β-Si3N4, substitutional Ge impurity at the N site (Ge_N) (site 1 of 2), 1 out of 16 / PBE (remark: doubtful) / net spin moment of the cell 0.346 μB / largest spin moment on one atom 0.086 μB
SnGe2N4 in P21/m / HSE06+D3(BJ)-ATM (remark: doubtful: it includes the strain energy of another functional's geometry) / energy of mixing from Ge3N4 and Sn3N4 in the P63/m structure 36.56 meV/atom